Calculated properties

crystal	space group	method	spectral reflectance R(λ) at 450 nm [%]	spectral reflectance R(λ) at 550 nm [%]	spectral reflectance R(λ) at 633 nm [%]	spectral reflectance R(λ) at 650 nm [%]
TaW2	C2/m, no. 12	r2SCAN	52	53	57	58
Mg6GaO8	Fm-3m, no. 225	r2SCAN	3	2	5	6
SrMg3Pd	Pm-3m	r2SCAN	52	53	50	50
Mg3In4Sn4	C2/m, no. 12	r2SCAN	82	80	79	80
Hf5P2Te4	R-3m, no. 166	r²SCAN+rVV10	45	44	49	49
LaNiPd2Ga4	R-3m, no. 166	r2SCAN	49	50	50	50
ScMgCu4	F-43m, no. 216	r2SCAN	60	62	65	65
La3IrPt2Zn3	P-62m, no. 189	r2SCAN	44	44	58	61
Mg2Rh6C	Fm-3m, no. 225	r2SCAN	54	55	69	71
V3CP	Pnma	r2SCAN	55	57	57	57
La2Au4ZnSi3	P-4m2, no. 115	r2SCAN	52	51	47	47
Sr4Ge2Bi5	P2/m	r²SCAN+rVV10	47	51	49	49
TaMnCo	Imma	r2SCAN	57	60	61	61
HfZr2CoCu2Al3	Amm2	r2SCAN	50	52	52	54
Zr2BeAs	P21/m, no. 11	r2SCAN	42	44	46	47
Sc6As3Se2S	C2/m	r2SCAN	33	28	25	24